DFT results

Calculations on monoclinic PtSbP (P2$_1$/c) with r2SCAN meta-GGA yield a resistivity times mean free path along worst axis of 109 ×10⁻¹⁶ Ω m².
With r2SCAN meta-GGA, we obtain for monoclinic RhP$_3$O$_9$ (Cc) an elastic constant (C46) of 14.4 GPa.
With r2SCAN meta-GGA, we obtain for monoclinic RhTl$_2$Li$_3$O$_6$ (C2/m) a formation energy of -1.33 eV per atom.
Calculations on V5WAl2 (P-4m2) with r2SCAN meta-GGA yield an electrons per atom (filled shells, V 3d) of 4.0, a band centre from the Fermi level (filled shells, V 3d) of -1.44 eV, an electrons per atom (filled shells, W 5d) of 5.2, a band centre from the Fermi level (filled shells, W 5d) of -2.24 eV, an electrons per atom (filled shells, Al 3p) of 2.6 and a band centre from the Fermi level (filled shells, Al 3p) of -2.72 eV.
With r2SCAN meta-GGA, we obtain for trigonal SnGa$_2$Co$_2$ (P$\bar{3}$m1) a wavelength (dip in reflectance) of 410 nm and a reflectance (dip in reflectance) of 39 %.
With r2SCAN meta-GGA, we obtain for LaGaAl2 (Ama2) (remark: metallic, and in good metals electrons carry most of the heat) a bulk over shear modulus of 1.54, a longitudinal sound speed of 5.02 km/s, a transverse sound speed of 2.96 km/s, a mean sound speed of 3.28 km/s, a Debye temperature of 348 K and a minimum lattice thermal conductivity of 0.77 W/(m K).
With r2SCAN meta-GGA, we obtain for monoclinic AlMgBi$_2$O$_6$ (P2$_1$/c) a states at the Fermi level of 0.40 per eV per atom.
Calculations on triclinic Li$_3$Mn$_2$HP$_4$O$_{14}$ (P1) with HSE06 hybrid DFT yield a sizes of the largest moments within atomic spheres (Mn) of 4.22 μB.